amorphous WO3 with 4.1 OH per nm² (a model of tungsten's native oxide), reaction O-H* + Mo(MeCp)(CO)2(NO) → O-Mo(CO)2(NO)* + MeCpH (Mo(MeCp)(CO)2(NO) = dicarbonyl(methylcyclopentadienyl)(nitrosyl)molybdenum), 1.46 nm² cell
functional: optB88-vdW//r2SCAN+rVV10
remark: r2SCAN+rVV10 missed its lab check on barriers; a lower path may exist; one patch of a glass that a learned potential made
activation energy from the adsorbed state: 0.86 eV
ΔE‡ relative to the separated reactants: -0.14 eV

monoclinic HfO2(001) after amination to coverages of 3.8 nm⁻² bridging NH2 and 3.8 nm⁻² bridging OH, reaction N-H* + MoO2Cl2 → N-MoO2Cl* + HCl, 1.06 nm² surface unit cell
functional: r2SCAN+rVV10
remark: this method missed its lab check on barriers; a higher saddle may lie on the way; the slab has a lower form
activation energy from the adsorbed state: 1.07 eV
ΔE‡ relative to the separated reactants: -0.85 eV

Ru(0001), with a full layer of H in fcc hollows, reaction Hf(MeCp)2Me(OMe) → Hf(MeCp)2(OMe)* + Me* (Hf(MeCp)2Me(OMe) = methoxo(methyl)bis(methylcyclopentadienyl)hafnium), 1.01 nm² cell
functional: r2SCAN+rVV10
remark: this method missed its lab check on barriers; crowded by its periodic images; from a constrained structure, not a true saddle
activation energy from the adsorbed state: 0.88 eV

W (110), bare, reaction C2F3O* + H2O → C2HF3O + OH* at a full inhibitor layer of CF3COOH (bound by CF3COOH → C2OF3* + O* + ½ H2; 3.4 per nm²), 1.48 nm² surface unit cell
functional: RPBE//r2SCAN+rVV10
remark: r2SCAN+rVV10 missed its lab check on layers' densities and losses
activation energy from the adsorbed state: 1.05 eV
ΔE‡ relative to the separated reactants: 0.88 eV
ΔE_rxn (separated reactants → adsorbed products): 0.26 eV
E(separated products) − E(separated reactants): -0.20 eV
net reaction energy with reactants and products at infinite separation and the surface annealed: -0.34 eV
byproduct desorption energy, E_des: -0.46 eV

Cl-terminated α-cristobalite SiO2(101) (4.9 Cl/nm²), reaction MoOCl4 → MoOCl4* (with its Mo=O added across a bond of the surface's Si, which opens), 1.63 nm² surface unit cell
functional: rev-vdW-DF2//r2SCAN+rVV10
remark: r2SCAN+rVV10 missed its lab check on barriers
activation energy from the adsorbed state: 2.22 eV
ΔE‡ relative to the separated reactants: 1.82 eV

Si(100)-(2×1), with one H on each dimer atom, carrying the product of Si-H* + Ru(C6H6)(chd) → Si-Ru(C6H6)(chd·H)*, reaction Ru(C6H6)(chd·H)* + H2 → Ru(chd·H)(H2)* + C6H6 (with the co-reactant's H-H bond parted), 1.18 nm² surface unit cell
functional: HSE06-D3(BJ)//r2SCAN+rVV10
remark: not checked against measurements; a higher saddle may lie on the way; a lower path may exist
activation energy from the adsorbed state: 1.03 eV
ΔE‡ relative to the separated reactants: 0.93 eV

bare Cu(111), reaction C7H5O2* → C7H5O* + O* at a full inhibitor layer of benzoic acid (bound by PhCOOH → C7H5O2* + ½ H2; 5.4 per nm²), 1.48 nm² cell
functional: r2SCAN+rVV10
remark: this method missed its lab check on layers' densities and losses; other bonds change too
kinetic barrier: 2.35 eV

clean TiN (100) facet, reaction C8H11O2Si* + H2 → C8H12O2Si + H* at a full inhibitor layer of trimethoxy(phenyl)silane (bound by SiPh(OMe)3 → SiC8H11O2* + CH3O*; 1.1 per nm²), 1.78 nm² surface unit cell
functional: optB88-vdW//r2SCAN+rVV10
remark: r2SCAN+rVV10 missed its lab check on layers' densities and losses; its electronic state is in doubt; other bonds change too
activation energy from the adsorbed state: 2.16 eV
ΔE‡ relative to the separated reactants: 2.02 eV
ΔE_rxn (separated reactants → adsorbed products): 1.40 eV
byproduct desorption energy, E_des: 1.07 eV

OH-terminated disordered RuO2 layer on Ru(0001) at 3.8 OH/nm², modelling native ruthenium oxide, reaction Ru(EtCp)2 → C14H17Ru* + H* (by C-H scission; Ru(EtCp)2 = bis(ethylcyclopentadienyl)ruthenium), 1.57 nm² surface unit cell
functional: r2SCAN+rVV10
remark: this method missed its lab check on barriers; an approximate top, which may be no true saddle; one patch of a glass that a learned potential made
activation energy from the adsorbed state: 0.87 eV
ΔE‡ relative to the separated reactants: -0.42 eV

OH-terminated a-MoO3 (4.1 OH/nm²) as a model for molybdenum native oxide, reaction Ru(EtCp)2 → C14H17Ru* + H* (by C-H scission; Ru(EtCp)2 = bis(ethylcyclopentadienyl)ruthenium) at a full inhibitor layer of bis(dimethylamino)dimethylsilane (bound by SiMe2(NMe2)2 + H* → SiC4H12N* + C2H7N; 2.0 per nm²), less one molecule per cell,, 1.46 nm² surface unit cell
functional: r2SCAN+rVV10
remark: not checked against measurements; from a constrained structure, not a true saddle; one patch of a glass that a learned potential made; the adsorbed precursor is ionized, so this holds only at about one per cell
activation energy from the adsorbed state: 1.15 eV

clean c-TaN(100), distorted, reaction Mo(cht)(CO)3 → MoC10H8O3* (in which its C bonds to the surface's N; Mo(cht)(CO)3 = tricarbonyl(cycloheptatriene)molybdenum), 1.54 nm² surface unit cell
functional: optB88-vdW//r2SCAN+rVV10
remark: r2SCAN+rVV10 missed its lab check on barriers; a structure isn't fully relaxed; its electronic state is in doubt; the adsorbed molecule has a nearly broken bond; the ideal slab's distortion is peculiar to this cell
activation energy from the adsorbed state: 1.73 eV

bare NiAl(110), reaction [C4H9S]* + Ru(EtCp)2 → EtCp* + [C4H9S]Ru(EtCp) (Ru(EtCp)2 = bis(ethylcyclopentadienyl)ruthenium) at a full inhibitor layer of butanethiol (bound by BuSH → C4H9S* + ½ H2; 6.5 per nm²), 0.92 nm² cell
functional: r2SCAN+rVV10
remark: not checked against measurements; a surface atom is drawn up, over an unknown barrier; an inhibitor lifts off the surface, over an unknown barrier; crowded by its periodic images; from a constrained structure, not a true saddle
activation energy from the adsorbed state: 5.45 eV

a-Al2O3 (7.2 OH/nm²), reaction ZnEt2 → ZnEt* + Et* (ZnEt2 = diethylzinc), 1.11 nm² surface unit cell
functional: r2SCAN+rVV10
remark: this method missed its lab check on barriers; an approximate top, which may be no true saddle; one patch of a glass that a learned potential made; other bonds change too; the slab has a lower form
activation energy from the adsorbed state: 1.02 eV
ΔE‡ relative to the separated reactants: -0.09 eV

β-Si3N4(0001) with Cl and NH coverages of 6.0 and 6.0 nm⁻², reaction MoF6 → MoF5(Cl)* + F* (in which the surface's Si-Cl bond parts, with what it took from the surface in brackets), 1.50 nm² surface unit cell
functional: HSE06-D3(BJ)//r2SCAN+rVV10
remark: r2SCAN+rVV10 missed its lab check on barriers
activation energy from the adsorbed state: 1.87 eV
ΔE‡ relative to the separated reactants: 1.59 eV

wurtzite CoO(0001) with 5.7 bridging OH per nm² (a model of cobalt's native oxide), carrying the product of O-H* + Mo(NtBu)2(NMe2)2 → O-Mo(NtBu)2(NMe2)* + HNMe2, reaction Mo(NtBu)2(NMe2)* + H2 → MoH(NtBu)(NHtBu)(NMe2)*, 1.40 nm² surface unit cell
functional: optB88-vdW//r2SCAN+rVV10
remark: not checked against measurements; the reference surface relaxed to a lower form; this method nearly closes the oxide's gap
activation energy from the adsorbed state: 1.16 eV
ΔE‡ relative to the separated reactants: 1.07 eV
ΔE_rxn (separated reactants → adsorbed products): -0.16 eV